Computed values

crystal; space group; system; method; smallest-magnitude principal value of the ¹⁴N hyperfine tensor [MHz]; principal component of A(¹⁴N) with the second-largest magnitude [MHz]; A(¹⁴N) principal value (largest in magnitude) [MHz]; part of the ¹⁴N hyperfine constant a_iso due to core-electron spin polarization [MHz]
β-Si3N4; -; carbon at the nitrogen position paired with an oxygen interstitial, charge 0, spin 1/2, on the N site with 3 Si at a mean 1.74 Å, about Cs symmetry, nucleus: N with 3 Si at 1.72 to 1.74 Å, 4.01 Å from the atom with the most spin, mean of 2 alike; HSE06; 0.24; 0.31; 2.78; -0.73
wurtzite GaN; P63mc; Si on Ga's site next to a vacancy of Ga, charge -1, spin 1/2, about C1 symmetry, nucleus: N with 4 Ga at 1.94 to 1.96 Å, 2.97 Å from the atom with the most spin; HSE06; 2.72; 2.73; 8.73; -1.87